## In-Ga-Zn oxide (amorphous, 1:2:1 metal atomic ratio), Zn atom (bonded to 4 O; 2.49 Å from the defect) at an O vacancy holding two H (charge +2; as one H on metal and a hydroxyl; the missing O was bonded to 1 In, 2 Ga and 1 Zn; nearest metals Zn at 1.8 Å, In at 2.0 Å, Ga at 2.4 Å, Ga at 2.8 Å and Ga at 3.2 Å)
LAK on r²SCAN geometries results
remark: such values missed their lab check; a learned potential made the glass; includes a lasting rearrangement of the glass
C_Q(⁶⁷Zn): 14.4 MHz

## amorphous In-Ga-Zn oxide (In:Ga:Zn = 5:1:3), Zn atom (bonded to 3 O and 1 H; to 4 O without the defect; 1.66 Å from the defect) at interstitial H (charge -1; as H on metal; nearest metals Zn at 1.6 Å, Zn at 1.7 Å, Zn at 2.9 Å, In at 2.9 Å and Ga at 3.0 Å)
HSE06 on r²SCAN geometries results
remark: such values missed their lab check; a learned potential made the glass; usually not the lowest form at this charge; the sign means little, as η is near 1
C_Q(⁶⁷Zn): -17.5 MHz

## low-density amorphous InGaZnO4 (5.24 g/cm³), Zn atom (bonded to 5 O; 3.26 Å from the defect) at an O vacancy holding one H (charge +1; as H on metal; the missing O was bonded to 2 Ga and 2 Zn; nearest metals Ga at 1.8 Å, Ga at 1.9 Å, Zn at 2.6 Å, Zn at 3.3 Å and Zn at 3.6 Å)
DFT-r2SCAN results
remark: such values missed their lab check; a learned potential made the glass
C_Q(⁶⁷Zn): 9.7 MHz
quadrupolar asymmetry: 0.46

## amorphous Ga-Zn-O with Ga:Zn = 1:2, Zn atom (bonded to 5 O; to 4 O without the defect; 3.47 Å from the defect) at interstitial H (charge -1; as a hydroxyl; nearest metals Ga at 2.3 Å, Zn at 2.4 Å, Ga at 2.7 Å, Ga at 2.8 Å and Zn at 2.9 Å)
DFT-r2SCAN results
remark: such values missed their lab check; a learned potential made the glass; metals trap two of the electrons, and in HSE06 such forms are almost never as stable as charge +1
C_Q(⁶⁷Zn): -17.0 MHz
quadrupolar asymmetry: 0.70

## amorphous Ga-Zn-O with Ga:Zn = 1:5, Zn atom (bonded to 4 O; 3.84 Å from the defect) at interstitial H (charge -1; as H on metal; nearest metals Zn at 1.6 Å, Zn at 1.7 Å, Zn at 2.2 Å, Zn at 2.8 Å and Zn at 3.2 Å)
LAK on r²SCAN geometries results
remark: such values missed their lab check; a learned potential made the glass; usually not the lowest form at this charge; includes a lasting rearrangement of the glass
C_Q(⁶⁷Zn): 30.6 MHz

## amorphous In-Zn-O with In:Zn = 1:2, Zn atom (bonded to 4 O; 2.47 Å from the defect) at interstitial H (charge +1; as a hydroxyl; nearest metals Zn at 2.5 Å, In at 2.5 Å, In at 2.7 Å, In at 2.7 Å and In at 2.8 Å)
DFT-r2SCAN results
remark: such values missed their lab check; a learned potential made the glass
C_Q(⁶⁷Zn): -24.6 MHz
quadrupolar asymmetry: 0.47

## In-Ga-Zn oxide (amorphous, 1:1:4 metal atomic ratio), Zn atom (bonded to 4 O; 3.91 Å from the defect) at an O vacancy holding one H (charge +1; as H on metal; the missing O was bonded to 4 Zn; nearest metals Zn at 1.9 Å, Zn at 2.1 Å, Zn at 2.4 Å, Zn at 2.8 Å and Zn at 2.9 Å)
LAK on r²SCAN geometries results
remark: such values missed their lab check; a learned potential made the glass
C_Q(⁶⁷Zn): -13.3 MHz

## In-Ga-Zn oxide (amorphous, 1:4:1 metal atomic ratio), Zn atom (bonded to 4 O at 1.88 to 1.96 Å), no defects, quench #1
HSE06 on r²SCAN geometries results
remark: such values missed their lab check; a learned potential made the glass
C_Q(⁶⁷Zn): -15.6 MHz

## In-Ga-Zn oxide (amorphous, 2:1:2 metal atomic ratio), Zn atom (bonded to 4 O; 3.91 Å from the defect) at an O vacancy (charge 0; the missing O was bonded to 1 In and 3 Zn; nearest metals Zn at 1.5 Å, Zn at 1.6 Å, In at 2.0 Å, Zn at 3.1 Å and Ga at 3.6 Å)
DFT-r2SCAN results
remark: such values missed their lab check; a learned potential made the glass
C_Q(⁶⁷Zn): 19.4 MHz
quadrupolar asymmetry: 0.24

## In-Ga-Zn oxide (amorphous, 1:1:2 metal atomic ratio), Zn atom (bonded to 4 O; to 5 O without the defect; 2.25 Å from the defect) at an O vacancy (charge 0; the missing O was bonded to 1 In, 1 Ga and 2 Zn; nearest metals In at 1.5 Å, Zn at 2.2 Å, Zn at 2.3 Å, Ga at 2.7 Å and Zn at 3.5 Å)
LAK on r²SCAN geometries results
remark: such values missed their lab check; a learned potential made the glass
C_Q(⁶⁷Zn): -21.9 MHz

## amorphous Ga-Zn-O with Ga:Zn = 2:1, Zn atom (bonded to 3 O; 3.64 Å from the defect) at interstitial H (charge -1; as H on metal; nearest metals Ga at 1.7 Å, Ga at 1.8 Å, Ga at 3.2 Å, Ga at 3.3 Å and Ga at 3.6 Å)
DFT-r2SCAN results
remark: such values missed their lab check; a learned potential made the glass; usually not the lowest form at this charge; includes a lasting rearrangement of the glass
C_Q(⁶⁷Zn): 56.3 MHz
quadrupolar asymmetry: 0.07

## amorphous In-Ga-Zn oxide (In:Ga:Zn = 2:2:1), Zn atom (bonded to 4 O at 1.91 to 2.08 Å) (the 2nd highest in coupling of 3 such), defect-free, quenched sample 1
DFT-r2SCAN results
remark: such values missed their lab check; a learned potential made the glass; the sign means little, as η is near 1
C_Q(⁶⁷Zn): -22.4 MHz
quadrupolar asymmetry: 0.93

## amorphous In-Zn-O with In:Zn = 1:1, Zn atom (bonded to 4 O at 1.87 to 2.19 Å), no defects, quench #1
DFT-r2SCAN results
remark: such values missed their lab check; a learned potential made the glass
C_Q(⁶⁷Zn): -33.8 MHz
quadrupolar asymmetry: 0.45

## In-Ga-Zn oxide (amorphous, 1:3:2 metal atomic ratio), Zn atom (bonded to 6 O; to 4 O without the defect; 3.70 Å from the defect) at an O vacancy (charge +2; the missing O was bonded to 1 In, 1 Ga and 1 Zn; nearest metals Zn at 1.7 Å, Ga at 2.0 Å, In at 2.3 Å, Ga at 2.6 Å and Ga at 2.8 Å)
DFT-r2SCAN results
remark: such values missed their lab check; a learned potential made the glass
C_Q(⁶⁷Zn): 22.7 MHz
quadrupolar asymmetry: 0.76

## amorphous In-Zn-O with In:Zn = 5:1, Zn atom (bonded to 4 O; 2.25 Å from the defect) at interstitial H (charge +1; as a hydroxyl; nearest metals Zn at 2.2 Å, In at 2.5 Å, In at 2.5 Å, Zn at 2.7 Å and In at 2.8 Å)
HSE06 on r²SCAN geometries results
remark: such values missed their lab check; a learned potential made the glass; the sign means little, as η is near 1
C_Q(⁶⁷Zn): -20.9 MHz

## amorphous In-Zn oxide (In:Zn = 1:3), Zn atom (bonded to 4 O; 3.86 Å from the defect) at interstitial H (charge -1; as a hydroxyl; nearest metals Zn at 2.4 Å, Zn at 2.5 Å, Zn at 2.6 Å, Zn at 2.6 Å and Zn at 2.7 Å)
HSE06 on r²SCAN geometries results
remark: such values missed their lab check; a learned potential made the glass; it may ionize in a larger cell; metals trap two of the electrons, and in HSE06 such forms are almost never as stable as charge +1
C_Q(⁶⁷Zn): 26.7 MHz

## amorphous In-Ga-Zn oxide (In:Ga:Zn = 3:1:2), Zn atom (bonded to 4 O; 3.82 Å from the defect) at interstitial H (charge -1; as a hydroxyl; nearest metals In at 2.6 Å, In at 2.6 Å, Ga at 2.7 Å, Zn at 2.8 Å and In at 3.1 Å)
LAK on r²SCAN geometries results
remark: such values missed their lab check; a learned potential made the glass; it may ionize in a larger cell; metals trap two of the electrons, and in HSE06 such forms are almost never as stable as charge +1
C_Q(⁶⁷Zn): 21.6 MHz

## amorphous In-Ga-Zn oxide (In:Ga:Zn = 2:3:1), Zn atom (bonded to 4 O; 1.46 Å from the defect) at an O vacancy holding one H (charge -1; as H on metal; the missing O was bonded to 1 In, 2 Ga and 1 Zn; nearest metals Zn at 1.5 Å, Ga at 1.8 Å, Ga at 2.1 Å, Zn at 2.6 Å and In at 3.6 Å)
HSE06 on r²SCAN geometries results
remark: such values missed their lab check; a learned potential made the glass; metals trap two of the electrons, and in HSE06 such forms are almost never as stable as charge +1
C_Q(⁶⁷Zn): 6.9 MHz

## amorphous Ga-Zn oxide (Ga:Zn = 1:1), Zn atom (bonded to 4 O; 2.49 Å from the defect) at interstitial H (charge +1; as a hydroxyl; nearest metals Zn at 2.3 Å, Zn at 2.4 Å, Zn at 2.5 Å, Zn at 2.8 Å and Zn at 3.2 Å)
LAK on r²SCAN geometries results
remark: such values missed their lab check; a learned potential made the glass
C_Q(⁶⁷Zn): -8.0 MHz

## amorphous Ga-Zn-O with Ga:Zn = 5:1, Zn atom (bonded to 3 O; to 4 O without the defect; 3.30 Å from the defect) at interstitial H (charge -1; as H on metal; nearest metals Ga at 1.5 Å, Ga at 1.8 Å, Ga at 3.0 Å, Ga at 3.1 Å and Ga at 3.2 Å)
LAK on r²SCAN geometries results
remark: such values missed their lab check; a learned potential made the glass; usually not the lowest form at this charge
C_Q(⁶⁷Zn): 44.0 MHz

## In-Ga-Zn oxide (amorphous, 5:1:6 metal atomic ratio), Zn atom (bonded to 4 O; 3.97 Å from the defect) at an O vacancy holding one H (charge -1; as H on metal; the missing O was bonded to 2 In and 2 Zn; nearest metals Zn at 1.8 Å, In at 2.0 Å, Zn at 2.3 Å, In at 2.7 Å and In at 3.7 Å)
LAK on r²SCAN geometries results
remark: such values missed their lab check; a learned potential made the glass; it may ionize in a larger cell; metals trap two of the electrons, and in HSE06 such forms are almost never as stable as charge +1
C_Q(⁶⁷Zn): -22.9 MHz

## amorphous In-Zn-O with In:Zn = 1:5, Zn atom (bonded to 4 O; 3.25 Å from the defect) at interstitial H (charge -1; as H on metal; nearest metals Zn at 1.6 Å, Zn at 1.7 Å, Zn at 2.4 Å, Zn at 2.6 Å and Zn at 3.1 Å)
DFT-r2SCAN results
remark: such values missed their lab check; a learned potential made the glass; usually not the lowest form at this charge
C_Q(⁶⁷Zn): 16.4 MHz
quadrupolar asymmetry: 0.52

## In-Ga-Zn oxide (amorphous, 1:3:6 metal atomic ratio), Zn atom (bonded to 4 O; 3.79 Å from the defect) at an O vacancy holding one H (charge -1; as H on metal; the missing O was bonded to 1 In, 1 Ga and 2 Zn; nearest metals Ga at 1.9 Å, Zn at 2.0 Å, Zn at 2.3 Å, In at 2.9 Å and Zn at 3.5 Å)
LAK on r²SCAN geometries results
remark: such values missed their lab check; a learned potential made the glass; it may ionize in a larger cell; metals trap two of the electrons, and in HSE06 such forms are almost never as stable as charge +1; the sign means little, as η is near 1
C_Q(⁶⁷Zn): -19.3 MHz

## In-Ga-Zn oxide (amorphous, 2:1:3 metal atomic ratio), Zn atom (bonded to 4 O and 1 H; to 4 O without the defect; 1.86 Å from the defect) at interstitial H (charge -1; as H on metal; nearest metals Zn at 1.6 Å, Zn at 1.9 Å, Zn at 2.8 Å, Zn at 3.0 Å and In at 3.1 Å)
HSE06 on r²SCAN geometries results
remark: such values missed their lab check; a learned potential made the glass; the structure isn't a minimum in HSE06; usually not the lowest form at this charge
C_Q(⁶⁷Zn): -18.5 MHz

## In-Ga-Zn oxide (amorphous, 4:1:1 metal atomic ratio), Zn atom (bonded to 5 O at 1.94 to 2.19 Å), no defects, quench #2
DFT-r2SCAN results
remark: such values missed their lab check; a learned potential made the glass
C_Q(⁶⁷Zn): 30.5 MHz
quadrupolar asymmetry: 0.51

## In-Ga-Zn oxide (amorphous, 2:1:1 metal atomic ratio), Zn atom (bonded to 4 O; 3.01 Å from the defect) at interstitial H (charge +1; as a hydroxyl; nearest metals Zn at 2.6 Å, In at 2.6 Å, In at 2.6 Å, Zn at 3.0 Å and Ga at 3.0 Å)
LAK on r²SCAN geometries results
remark: such values missed their lab check; a learned potential made the glass
C_Q(⁶⁷Zn): -25.1 MHz